## a-InGaZnO4 (cooling rate 270 K/ps), Ga atom (bonded to 4 O at 1.82 to 1.89 Å), defect-free quenched configuration #5
r2SCAN results
remark: such values missed their lab check; a learned potential made the glass
⁷¹Ga C_Q: -15.7 MHz
EFG tensor asymmetry: 0.75